Computed values

α-cristobalite SiO2(101) with 4.9 single silanols per nm², band of the bend of OH bonded to Si (mixed with the motion of the slab's own bonds; Si-O stretch of OH bonded to Si; the lower in wavenumber of 2 such; 2 modes per cell) at the reacting site after the step O-HfCl3* + HCOOH → O-HfCl2(O2CH)* + HCl (earlier: HfCl4 binds at O-H and loses Cl as HCl), 1.6 nm² cell by r²SCAN+rVV10 (remark: such values missed their lab check in r2SCAN+rVV10; the product may have lower forms; less sure, as it couples to atoms that were held) => harmonic wavenumber (intensity-weighted mean) 868 cm-1